Computed values

Be1 Cu4 Sc1 (No. 187) by r2SCAN -> shear modulus 47 GPa, Young's modulus 126 GPa
Br1 Sb1 Se1 (No. 62) by r²SCAN+rVV10 -> shear modulus 10 GPa, Young's modulus 26 GPa
Be1 Ir1 Os1 Ta1 (No. 216) by r2SCAN -> shear modulus 138 GPa, Young's modulus 356 GPa
L12 NbRu3 (Pm-3m) by r2SCAN -> shear modulus 134 GPa, Young's modulus 349 GPa
Be2 Ni1 Tm1 (No. 63) by PBE -> shear modulus 34 GPa, Young's modulus 91 GPa
Ba1 Se4 Ta2 (No. 35) by r2SCAN -> shear modulus 35 GPa, Young's modulus 89 GPa
S3 Tl1 U1 (No. 148) by r²SCAN+rVV10 -> shear modulus 9 GPa, Young's modulus 26 GPa
Al1 Sc1 Se3 (No. 161) by r2SCAN -> shear modulus 32 GPa, Young's modulus 84 GPa
B4 Co3 La1 Ni1 (No. 3) by PBE -> shear modulus 93.6 GPa, Young's modulus 243 GPa
Co1 Mo1 Si1 (No. 63) by r2SCAN -> shear modulus 170 GPa, Young's modulus 425 GPa
Au2 Bi3 Pd1 (No. 166) by r2SCAN -> shear modulus 16 GPa, Young's modulus 45 GPa
Ca2P2S6 (P21/c) by r²SCAN+rVV10 -> shear modulus 22 GPa, Young's modulus 56 GPa